Computed values

Formula & Symmetry & System & Theory & Remark & Result \\
\hline
gas-phase dissociative electron attachment e⁻ + Rh(EtCp) → Rh⁻ + EtCp & - & - & PBE0-D3(BJ)//ωB97X-D3(BJ) & not checked against measurements; an atom's spin-orbit lowering may be too small & thermodynamic energy threshold E$_{thr}$ at 0 K 2.09 eV \\
gaseous InMe2(O2CH)⁺ & - & doublet, cation of: (formato)dimethylindium & ωB97X-D3(BJ) & - & max Hirshfeld ρ$_{spin}$ on one CH₃ ligand 0.75; Hirshfeld spin population on the formato ligand 0.02 \\
gaseous ZrMeCl & - & name: chloro(methyl)zirconium & binary-encounter-Bethe (BEB) theory on Hartree-Fock orbitals with an ωB97M-V threshold & not checked against measurements; its ionization threshold is unsure; Hartree-Fock's electronic state may differ from DFT's; a ground state's spin is unsure & σ$_{ion}$ (total, electron impact, 8 eV) 0.277 Å²; σ$_{ion}$ (total, electron impact, 10 eV) 0.826 Å²; σ$_{ion}$ (total, electron impact, 12 eV) 1.52 Å²; σ$_{ion}$ (total, electron impact, 15 eV) 3.16 Å²; σ$_{ion}$ (total, electron impact, 20 eV) 5.99 Å²; σ$_{ion}$ (total, electron impact, 30 eV) 9.21 Å² \\
reactant complex of the gas-phase abstraction Cu(acac)2 + CH3 → Cu(CH3C(O)CHC(CH2)O)(acac) + CH4 & - & triplet; acac: acetylacetonate & r²SCAN-D4//ωB97X-D3(BJ) & not checked against measurements & enthalpy relative to the separated reactants at 298 K -22.9 kJ/mol \\
hydroxylated monoclinic HfO$_2$(-111) surface (2.3 terminal OH/nm², 2.3 bridging OH/nm²) & - & Mo atom (bonded to O and 4 Cl, and to O of the surface) of intact adsorbed MoOCl4, coverage = 0.76/nm2 & r²SCAN ΔSCF on r²SCAN+rVV10 geometries & its lab check passed, but had no case like this; partly dissociated, with a bond stretched by over 18%; its calibration, in a metal, may not carry over; a bond of the surface opens; less sure, as electrons probably drifted into a level that the hole pulls down; functionals disagree widely; less sure for a transition metal in a compound & molybdenum 3d5/2 ionisation energy referred to the adsorbate-free surface's vacuum level after calibration against a single measured line 237.76 eV \\
loss of one N atom from adsorbed CH$_3$N to the Co/Si-terminated CoSi(100) surface, leaving CH$_3$* and N* & - & - & RPBE//rev-vdW-DF2 & - & intrinsic activation energy of the surface step, from the adsorbed reactant 1.65 eV \\
S⁻ + ReS⁺ ion-pair channel of gas-phase ReS$_2$ under electron impact & - & - & ωB97M-V//ωB97X-D3(BJ) & not checked against measurements & thermodynamic energy threshold E$_{thr}$ at 0 K 10.84 eV \\
single Rh adatom at a B-type step on Rh(111) with Ni in every other edge site & - & - & transition-state theory on r²SCAN+rVV10 with PBEsol's prefactor & this method missed its lab check on barriers; functionals disagree on its spin; the slab's magnetism may be an artefact; the added element's arrangement is assumed & terrace diffusion hop rate per path at 25 °C 7.8e+08 s⁻¹; terrace diffusion hop rate per path at 100 °C 3.9e+09 s⁻¹; terrace diffusion hop rate per path at 250 °C 2.4e+10 s⁻¹; terrace diffusion hop rate per path at 400 °C 6.6e+10 s⁻¹ \\
β-Si3N4 & P63/m & P on Si's site, charge -2, spin 1/2, about C1 symmetry, nucleus: N with 2 Si at 1.64 Å, 2.45 Å from the atom with the most spin & PBEsol on HSE06 geometries & this charge is never the stable one & isotropic hyperfine parameter A$_{iso}$ of ¹⁴N 32.8 MHz; ¹⁴N dipolar HFCC A$_{dip}$ (A∥ = A$_{iso}$ + 2A_dip) 4.23 MHz; C$_Q$(¹⁴N) -1.40 MHz; Voronoi atomic spin population ρ 0.102 electrons \\
aluminium nitride & - & B dopant on a N site, q = +4, B displaced from the lattice site on relaxation, similar to a vacancy–interstitial complex & GGA-PBEsol & - & interatomic distance from B to each of its 2 nearest N among the neighbours of B and of its original site 1.49 angstrom; spring constant for stretching between boron and each of the 2 closest nitrogen atoms adjacent to it or to its initial position 16.2 eV/Å²; interatomic distance from B to each of its 2 nearest Al among the neighbours of B and of its original site 2.17 angstrom; spring constant for stretching between boron and each of the 2 closest aluminum atoms adjacent to it or to its initial position 6.9 eV/Å²; d(B–Al) for the 3rd closest Al neighboring B or its starting site 2.17 angstrom; B–Al bond-stretching force constant (3rd closest Al atom among the neighbours of B and of its original site) 8.2 eV/Å² \\
the gas-phase dissociative ionization e⁻ + WF5Cl → WF5 + Cl⁺ + 2 e⁻ & - & - & CCSD(T)//ωB97X-D3(BJ) & not checked against measurements; some of this molecule's thresholds have a large triples correction & thermodynamic energy threshold E$_{thr}$ at 0 K 16.11 eV \\
Σ3 (112) symmetric tilt grain boundary about the [1-10] axis in CsCl-type NiAl, with Co substituting for Al & - & with 4.98 solute atoms per square nanometre & r²SCAN & the solute changed the boundary's structure & min. Co-Al interatomic distance, d$_{min}$ 2.42 angstrom; min. Co-Ni interatomic distance, d$_{min}$ 2.48 angstrom; Bader charge of the Co solute -0.54 e; change in grain boundary normal expansion with respect to the clean boundary -0.07 angstrom \\
solid La2(C4H14NSi2)6 (C4H14NSi2 has SMILES C[SiH](C)[N-][SiH](C)C) & - & crystal of discrete molecules packed in P-1, 2 f.u. in the primitive cell & rev-vdW-DF2 & this method missed its lab check on differences between like compounds; melting and decomposition are ignored; this method overstates metal-organics' vapor pressures, on average over tenfold; this functional's sublimation energies depend on the pseudopotentials & decimal logarithm of the saturated vapour pressure in Pa at 25 °C -7.3; decimal logarithm of the saturated vapour pressure in Pa at 125 °C 0.2; decimal logarithm of the saturated vapour pressure in Pa at 175 °C 2.7; decimal logarithm of the saturated vapour pressure in Pa at 225 °C 4.6; sublimation temperature T$_{sub}$ at a vapour pressure of 1 mmHg 436 K \\
conversion of adsorbed IrCl(CO)$_3$ and adsorbed silicon into adsorbed Ir(CO)$_3$ and adsorbed SiCl on Ir(111) & - & - & rev-vdW-DF2 & this method missed its lab check & activation energy E$_a$ (reference: reactants adsorbed separately) 0.37 eV \\
hydroxylated monoclinic ZrO$_2$ (-111) facet with 4.5 μ-OH groups per nm² & - & surface Zr atom (bonded to 6 O; 1.4 Å below the adsorbate-free surface's top heavy atom) beside reacted SiMe3Cl (split into C3H9Si (on O) and Cl (on Zr)), coverage = 0.75/nm2 & r²SCAN on r²SCAN+rVV10 geometries & other products may be lower & Bader effective charge of zirconium in the ground state 2.65 e; final-state Bader charge of Zr, including the core-hole charge 2.68 e \\
adsorbed W monomer on Cu(111) stretched biaxially by 3% & - & - & GGA-PBEsol & not checked against measurements & E$_d$ (hopping, easiest direction) 0.026 eV \\
Ti(hcp)/W(bcc) interface in the (0001)/(110) orientation & - & bottom-up layer order, 14:15 surface-cell ratio, up to 1% applied strain, close-packed rows parallel & PBEsol + Landauer transport & the same calculation in r2SCAN missed its lab check; an idealized interface; may not be converged; its magnetic state is unsure & AR_↑ 5.44 fΩ m²; spin-down RA product 5.44 fΩ m² \\
alpha-aluminum(III) oxide & R-3c & Cu dopant on an Al site, charge state 0, 2 unpaired spins & HSE & - & copper–oxygen distance for the 3 closest oxygen neighbors 1.92 angstrom; harmonic copper–oxygen stretch constant for the 3 closest oxygen atoms 7.5 eV/Å²; d(Cu–O) for the 4th–6th nearest O atoms 2.00 angstrom; Cu–O stretching force constant for the 4th to 6th nearest O atoms 4.1 eV/Å² \\
amorphous In-Ga-Zn oxide (In:Ga:Zn = 10:1:1) & - & O atom (bonded to 4 In; 2.69 Å from the defect) at an O vacancy holding one H (charge +1; as H on metal; the missing O was bonded to 4 In; nearest metals In at 2.1 Å, In at 2.2 Å, In at 2.3 Å, In at 2.6 Å and In at 3.5 Å) & LAK on r²SCAN geometries & such values missed their lab check; a learned potential made the glass & ¹⁷O quadrupolar coupling constant C_Q 2.23 MHz \\
the gas-phase reaction SeCl(NEt2) → SeCl + NEt2 & - & - & a collision-limit estimate on ωB97M-V//PBE0-D3(BJ) & not checked against measurements & maximum possible log10 k∞ at 200 °C, k∞ in s⁻¹ -5.7; maximum possible log10 k∞ at 300 °C, k∞ in s⁻¹ -1.4; maximum possible log10 k∞ at 400 °C, k∞ in s⁻¹ 1.6 \\
indium gallium zinc oxide & P2/m & O vacancy neighboring a Li dopant on a Zn site, with an ordered cation distribution, O site with local environment 3 In + 1 Zn, mean neighbour distance 2.12 Å, net spin moment 0 μB when the charge is +1 and 1 μB when it is 0, in a metastable geometry when it is +1 & DD-r²SCAN + one-dimensional multiphonon theory with HSE06 coupling & one charge is never the lowest (negative U); from an extrapolated curve; other routes probably dominate; near or past the s-wave limit, so it only shows fast capture; such values missed their lab check badly, and real capture can be far faster & direct nonradiative multiphonon electron capture cross section at T = 300 K, initial charge state +1 2.2e-12 cm² \\
gas-phase DEA reaction HfHF + e⁻ → HfH + F⁻ & - & - & B2GP-PLYP-D3(BJ)//ωB97X-D3(BJ) & not checked against measurements & thermodynamic energy threshold E$_{thr}$ at 0 K 3.41 eV \\
the first intermediate in the aqueous cleavage of the Si-N bond of Si(NHSiH3)(NH2)2-NH2 (a cluster model of silicon nitride) by water & - & 3 further explicit waters, in pure water, associative path; at this point: adduct & ωB97M-V/SMD//B3LYP-D4 & - & Wiberg bond index of the Si–N bond to the leaving group 0.73; intrinsic atomic orbital (IAO) charge on the Si center 1.72 e; intrinsic atomic orbital (IAO) charge of the departing nitrogen -1.00 e; Si-O WBO (newly formed bond) 0.56 \\
aqueous cleavage of the Si-C bond of Si(OH)3-CH2OH (a cluster model of a low-k film, as made or after a plasma) by F⁻ & - & microsolvated by 3 extra waters, 1 mol/L etchant, associative route & ωB97M-V/SMD//B3LYP-D4 & this method missed its lab check & ΔG‡ at 25 °C (maximum rise in G from the reactants or any prior minimum) 139.5 kJ/mol; log10 of the pseudo-first-order Eyring rate constant per bond in s⁻¹ at 25 °C and 1 mol/L etchant -11.6; base-10 logarithm of the second-order rate constant per bond in L/(mol·s) from the Eyring equation at 25 °C and infinite dilution -11.6 \\
the reaction NH3* → NH2* + H* on Ru(0001) precovered with 9.8 NH per nm² & - & 1.02 nm² cell & r²SCAN+rVV10//rev-vdW-DF2 & the same calculation in rev-vdW-DF2 missed its lab check on clean surfaces' barriers; the layer rearranges into a higher form than its reference, and a lower one may exist & intrinsic activation energy of the surface step, from the adsorbed reactant 1.34 eV; E$_{TS}$ − E(separately adsorbed products) 1.00 eV; transition-state level on the energy profile, with the gas-phase reactant as zero 0.63 eV; ΔE$_{TS}$ relative to the clean surface (gas-phase reference for both) 0.69 eV \\
tantalum(III) nitride & P-6m2 & WC-type crystal, [2-1-10] compressive loading, cell otherwise free to relax & r²SCAN & - & length of the most stretched Ta–N bond at 0% compressive strain 2.226 angstrom; length of the most stretched Ta–N bond at 0.8% compressive strain 2.229 angstrom; length of the most stretched Ta–N bond at 2% compressive strain 2.233 angstrom; length of the most stretched Ta–N bond at 4% compressive strain 2.240 angstrom; length of the most stretched Ta–N bond at 6% compressive strain 2.246 angstrom; length of the most stretched Ta–N bond at 8% compressive strain 2.252 angstrom \\
wurtzite-type AlN with lutetium substituted on 16.7% of the cation sites & - & stress-free, Al$_{40}$Lu$_8$N$_{48}$ SQS supercell, one configuration, monodomain & r²SCAN & not checked against measurements & elastic constant C$_{11}$ 334 GPa; elastic constant C$_{12}$ 139 GPa; elastic constant C$_{13}$ 120 GPa; elastic constant C$_{33}$ 291 GPa; elastic constant C$_{44}$ 104 GPa \\
boron monophosphide & F-43m & non-dissociated 60° dislocation, Burgers vector 1/2⟨110⟩, line along ⟨110⟩, glide plane (111), core structure: glide set, with a 5/7 ring and a single period, dipole array with cores 16 Å apart & dielectric-dependent r²SCAN hybrid on r²SCAN geometries & the same calculation in HSE06 missed its lab check; the cell has little or no gap, so it may not be converged; an electronic state is unsure & energy of the highest occupied state above the bulk valence band maximum, taken over both cores, for a bulk band gap of 2.0 eV 0.84 eV; lowest unoccupied state above the bulk valence band maximum, over both dislocation cores, for a bulk band gap of 2.0 eV 1.04 eV \\
beta-Ga2O3 & C2/m & C on O's site, on the O site with 3 Ga neighbours at a mean 1.91 Å, net spin 1 μB at charge +3 and 0 μB at charge +2, in a metastable form at charge +3 & HISS & it has rearranged away from the named sites; one charge is never the lowest (negative U); the host also self-traps holes; such values missed their lab check & full width at half maximum of the emission band at 0 K for hole capture at charge +2 0.58 eV \\
sinoite (disilicon dinitride oxide) & - & Cu dopant on a Si site, charge -2, spin 1/2, about C1 symmetry, nucleus: Si with 1 O at 1.63 Å and 3 N at 1.65 to 1.74 Å, 2.98 Å from the atom with the most spin & r²SCAN on HSE06 geometries & - & Voronoi atomic spin population ρ 0.003 electrons \\
Hf$_{0.5}$Zr$_{0.5}$O$_2$:Pb (6.25 cat%) in the monoclinic P21/c phase with compensating V_O on 3.12% of sites & - & stress-free, Hf$_{15}$Zr$_{15}$Pb$_2$O$_{62}$ SQS supercell, one configuration & r²SCAN+rVV10 & - & mean static dielectric constant at fixed strain 19.8; smallest principal component of the clamped static dielectric tensor 16.7; intermediate principal static κ at fixed strain 21.1; highest principal static relative permittivity at constant strain 21.8 \\
a-SnO$_2$ & - & reaction Sn-O + HF → Sn-F + H-O of one molecule with one Sn-O bond, before the molecule arrives, at one 1.93 Å bond selected for its low-energy transition state, attacked Sn coordinated to 5 O, leaving O to 2 Sn at 141° to that bond & r²SCAN+rVV10 & a learned potential made the glass & attacked-Sn Bader charge 2.50 e; Bader charge of the leaving oxygen -1.24 e \\